Calculated properties

Compound, Symmetry, System, Theory, Remark, Result
the gas-phase reaction WF6 + cyclo[NHSiH2NHSiH2] → W(cyclo[NSiH2NHSiH2])F5 + HF, -, second reactant: a molecular model of a silazane ring of two Si; surface modeled: silicon nitride, PBE0-D3(BJ)//ωB97X-D3(BJ), not checked against measurements; a structure keeps a stray imaginary mode, ΔH_rxn at 298 K 12.6 kJ/mol
one CH4 molecule on free-standing monolayer h-BN with a six-atom hole (one ring) whose 6 rim atoms each carry one H, -, in its physisorption well on the way out, HSE06-D3(BJ) on r²SCAN+rVV10 geometries, -, computed occupied–unoccupied gap at the Brillouin-zone centre (72-atom periodic sheet) 5.67 eV
gaseous Zr(NMe2)(OH)3, -, name: (dimethylamido)trihydroxozirconium, ωB97M-V without VV10//ωB97X-D3(BJ), -, total dipole moment 0.42 D
the gas-phase dissociation SiH3(NSi2H6)⁻ → SiH2(NSi2H6) + H⁻, -, -, ωB97M-V//ωB97X-D3(BJ), not checked against measurements; the ion is at best metastable, reaction energy for dissociation at 0 K 2.40 eV
amorphous In-Ga-O with In:Ga = 1:1, -, "O atom (bonded to 1 In and 2 Ga at 1.86 to 2.15 Å), defect-free, melt-quenched sample 3", r²SCAN, such values missed their lab check; a learned potential made the glass, ¹⁷O QCC (C_Q) 4.84 MHz; electric field gradient asymmetry parameter 0.50
polar orthorhombic (Pca21) ZrO2 with Ga on 6.25% of the cation sites and compensating vacancies on 1.56% of the O sites, -, "(111) film at 0% biaxial strain, one quasi-random Zr30Ga2O63 cell, single domain, axis 1 the long one and 3 along the polarization as counted from fluorite", r²SCAN+rVV10, not checked against measurements, elastic modulus C11 321 GPa; elastic modulus C22 379 GPa; elastic modulus C33 387 GPa; elastic modulus C23 130 GPa; elastic modulus C13 102 GPa; elastic modulus C12 128 GPa
pristine Cu(111), -, "Ge atom (in Br2Ge; bonded to 2 Br, and to 3 Cu of the surface) of reacted GeBr4 (split into Br2Ge (on Cu) and 2 × Br (on Cu)), surface coverage 1.14 nm⁻²", r²SCAN ΔSCF on r²SCAN+rVV10 geometries, "its lab check passed, but had no case like this; a 3p hole stands in for the 3d one; other products may be lower", Ge 3d5/2 core-electron binding energy (CEBE) from E_F on a scale anchored to one measured line 29.53 eV
a-InGaZnO4, -, "O atom (bonded to 2 Ga and 1 Zn; 1.69 Å from the defect) at interstitial H (charge -1; as a hydroxyl; nearest metals Zn at 2.4 Å, Zn at 2.4 Å, Zn at 2.5 Å, In at 2.7 Å and Ga at 2.8 Å)", r²SCAN, "not checked against measurements; a learned potential made the glass; metals trap two of the electrons, and in HSE06 such forms are almost never as stable as charge +1; includes a lasting rearrangement of the glass; without the cell's charged background, about 0.2 eV higher per unit of positive charge; with the core hole its sign may differ", initial-state O 1s core-level binding energy shift relative to the O average in the defect-free film 0.12 eV; change in the atom's initial-state O 1s binding energy on introducing the defect 0.05 eV
H2O2-induced Ti–N bond breaking without O–O dissociation at an oxidized titanium nitride surface in water (cluster model: Ti(OH)3-NHTi(OH)3), -, "extra explicit waters: 3, etchant: 1 M, path: new group binds to the metal first", LC-ωPBE-D3(BJ)/SMD//B3LYP-D4, "this method missed its lab check; includes the metal's uptake of water; the metal may hold too few waters; forms with a further bridge, which can be much lower, were left out", free energy of the Ti–N bond-breaking transition state TS4 relative to the isolated reactants at 25 °C -6.5 kJ/mol; Gibbs free energy of the product complex relative to the separated reactants at 25 °C -66.2 kJ/mol
amorphous Ga-Zn-O with Ga:Zn = 5:1, -, "O atom (bonded to 2 Ga and 1 Zn; 3.20 Å from the defect) at interstitial H (charge +1; as a hydroxyl; nearest metals Ga at 2.3 Å, Ga at 2.4 Å, Zn at 2.4 Å, Ga at 2.7 Å and Ga at 2.8 Å)", LAK on r²SCAN geometries, such values missed their lab check; a learned potential made the glass, ¹⁷O QCC (C_Q) 5.15 MHz
aluminum, "Fm-3m, No. 225", "free-standing (111) slab, 1.15 nm thick,, slab of 5 atomic layers, ordered F adlayer (7.3 atoms/nm²) on the top surface, 300 K, transport along [10-1]", RPBE on rescaled r²SCAN geometries, not checked against measurements, "width-normalized ballistic conductance 16.0 G₀/nm; Sharvin conductance per unit cross section G_Sh/A 1.06 ×10¹⁵ S/m²; area-normalized ballistic conductance relative to bulk 0.732; conductivity ratio σ/σ_bulk assuming equal, constant relaxation times 0.508; fraction of the adsorbate-free film's ballistic conductance along the same lattice direction 0.788"
the aqueous cleavage of the Si-N bond of Si(NH2)2F-NHSiH3 (a cluster model of silicon nitride) by water, -, "6 further explicit waters, in pure water, an alternative to the lowest path found, associative path", ωB97M-V/C-PCM//B3LYP-D4, this method missed its lab check; ωB97M-V's Si-N barriers are far below those from measured etch rates, Δ‡G at 25 °C (greatest increase from the reactants or any preceding local minimum) 65.1 kJ/mol
O-vacancy defect near the interface of an amorphous ZrO2 film on amorphous Al2O3, -, "at a depth of 5.4 Å in amorphous ZrO2 from interface 1, 3-fold coordinated by Zr", HSE, one site in one model; the glass itself may hold the carrier; a lower structure may be missing; this method missed its lab check, "trap energy E_T − E_V for the +2/0 transition, with respect to the a-ZrO2 valence band 4.11 eV; thermodynamic transition level (+2/0), energy below the conduction band minimum of amorphous ZrO2 0.95 eV; trap energy E_T − E_V for the +2/0 transition, with respect to the a-Al2O3 valence band 4.14 eV; thermodynamic transition level (+2/0), energy below the conduction band minimum of amorphous Al2O3 1.30 eV"
"H-transfer step from adsorbed CHCHCHCO to the Rh(111) surface, CHCHCHCO* → CCHCHCO* + H*", -, -, rev-vdW-DF2, this method missed its lab check, barrier height from the adsorbed reactant to the transition state 0.29 eV
aluminum- and germanium-doped Pca2_1 ZrO2 with the two dopants on 6.25% and 3.12% of the cation sites respectively and 1.56% of the O sites vacant for charge compensation, -, "zero pressure, one Zr29Al2GeO63 SQS", r²SCAN, not checked against measurements; the polar phase is strongly distorted, "Hill bulk modulus, B_H 189 GPa; Hill average of the shear modulus, μ_H 77 GPa"
"m-phase Hf0.5Zr0.5O2 (P21/c), Sn dopant at 6.25% of cation sites, non-charge-compensated O vacancies at 1.56% of O sites", -, "zero pressure, one Hf15Zr15Sn2O63 SQS", GGA-PBEsol, not checked against measurements, energy relative to the polar o-phase (Pca2_1) -41.4 meV per formula unit
the gas-phase reaction SiH2I2 + NH3 → SiH2I(NH2) + HI, -, -, CCSD(T)//PBE0-D3(BJ), -, enthalpy of reaction at 298 K 14.8 kJ/mol
amorphous Hf2Si2O5N2, -, "reaction Si-N + H2O → Si-OH + H-N of one molecule with one Si-N bond, at one 1.69 Å bond picked as typical, with the attacked Si bonded to 3 O and 1 N, and the leaving N to 2 Si and 1 Hf at angles of 121° and 139° to the bond, at the transition state", r²SCAN+rVV10, a learned potential made the glass; the attacked bond doesn't fully break, imaginary normal-mode frequency with the remainder of the glass matrix immobilized 1361 cm-1; distance between the attacked Si and the leaving N 1.79 angstrom; r(Si_attacked–O_molecule) 1.89 angstrom; internuclear distance r from the transferred H to the O of the attacking molecule 1.35 angstrom; distance d(N–H) between the leaving and transferred atoms 1.28 angstrom
Al2O3-on-Al0.25Ga0.75N heterostructure with (0001) substrate orientation, -, O atom (bonded to 4 Al at 1.78 to 2.15 Å; 2.4 Å from the defect's centre; 4.9 Å into the amorphous Al2O3 from the interface at the Ga face (0001) of Al0.25Ga0.75N) at an O vacancy (charge 0; 3.9 Å into the amorphous Al2O3 from the interface at the N face (000-1) of Al0.25Ga0.75N) in a stack, HSE06 ΔSCF, atoms' shifts narrowly missed their lab check; one small model of the interface; the glass has partly ordered, change in the same atom's O 1s binding energy on introducing the defect -0.21 eV
elemental silver, "Fm-3m, No. 225", zirconium on a lattice site (Zr_Ag), GGA-PBEsol, this method missed its lab check, "relaxation volume ΔV_rel 5.0 Å3; slope of the defect formation energy versus biaxial strain in the (111) plane (tensile positive) -42 meV/%; dE_f/dε (uniaxial stress ∥ [100], tensile ε > 0) -6 meV/%"
O-vacancy defect near the interface of an amorphous HfO2 film on amorphous InGaZnO4, -, "0.7 Å into the amorphous HfO2 from interface 2, total charge +1, reaction: H in the O vacancy → the vacancy + H on a nearby anion", HISS + transition-state theory with a kT/h prefactor, one path at one site in one model; not checked against measurements, "order of magnitude, log10(k/s⁻¹), of the forward rate with zero-point vibrational energy correction at 125 °C -12.8; order of magnitude, log10(k/s⁻¹), of the forward rate with zero-point vibrational energy correction at 400 °C -2.1; zero-point-corrected log10 of the reverse reaction rate in s⁻¹ at 125 °C 7.9; zero-point-corrected log10 of the reverse reaction rate in s⁻¹ at 400 °C 10.2"
"Hf0.5Zr0.5O2:(V,N) in the polar Pca2₁ phase, 12.5% cation-site V and 6.25% anion-site N", -, "zero pressure, one Hf14Zr14V4O60N4 SQS", LDA, not checked against measurements, a-axis lattice parameter 5.223 angstrom; cell parameter b 4.967 angstrom; cell length c 5.005 angstrom
"near-interface O vacancy with added SH, for a-HfO2 on a-In2O3", -, "z = 0.6 Å into amorphous In2O3, with z = 0 at interface 1", HISS, one site in one model; a lower structure may be missing; the passivant doesn't stay bonded at the defect; includes a wider rearrangement of the stack; not checked against measurements, "passivation reaction energy (negative if exothermic) exchanging atoms with orthorhombic S8 and H2 molecules (Fermi level at mid-gap of amorphous In2O3) -1.77 eV; passivation reaction energy with H2S as source and 1/2 H2 as by-product, E_F at mid-gap of amorphous In2O3 (negative if exothermic) -1.27 eV"
pristine W(110), -, "O atom (bonded to H and C, and to W of the surface) of intact adsorbed iPrOH, surface coverage 0.88 nm⁻²", r²SCAN+rVV10, -, d_O-H 0.97 angstrom; d_O-C 1.47 angstrom; bond length between adsorbate O and surface W 2.17 angstrom; perpendicular height above the outermost heavy atom of the adsorbate-free substrate 2.3 angstrom